Calculated properties

| Compound | Symmetry | System | Functional | Remark | Principal ²⁹Si hyperfine value (smallest in size) [MHz] | Principal ²⁹Si hyperfine value (middle in size) [MHz] | Principal ²⁹Si hyperfine value (largest in size) [MHz] |
|---|---|---|---|---|---|---|---|
| beta-Si<sub>3</sub>N<sub>4</sub> | - | Pd-on-Si substitution (Pd<sub>Si</sub>), charge 0, spin 1, about C1 symmetry, nucleus: Si with 4 N at 1.68 to 1.74 Å, 3.07 Å from the atom with the most spin | HSE06 | the ground state is unsure; the isotropic part lacks core polarization | 1.54 | 2.71 | 3.60 |
| 4H-SiC | - | defect pair of a H interstitial defect and a vanadium-on-Si substitution, 4H polytype, charge -2, spin 1, on the quasi-cubic site of Si, about Cs symmetry, nucleus: Si with 4 C at 1.84 to 1.96 Å and 1 H at 1.86 Å, 2.97 Å from the atom with the most spin | HSE06 | the isotropic part lacks core polarization | -13.1 | -13.4 | -15.3 |
| diamond cubic Si | Fd-3m | defect pair of S at a substitutional site and Au at a substitutional site (S<sub>Si</sub>–Au<sub>Si</sub>), charge 0, spin 1/2, about Cs symmetry, nucleus: Si with 4 Si at 2.32 to 2.36 Å, 3.83 Å from the atom with the most spin, mean of 2 alike | HSE06 | the isotropic part lacks core polarization | -17.0 | -17.2 | -24.5 |
| sinoite (Si<sub>2</sub>N<sub>2</sub>O) | - | Co-on-Si substitution (Co<sub>Si</sub>), charge 0, spin 5/2, about C1 symmetry, nucleus: Si with 1 O at 1.62 Å and 3 N at 1.71 to 1.73 Å, 2.98 Å from the atom with the most spin | HSE06 | the isotropic part lacks core polarization | -0.39 | -0.71 | -2.54 |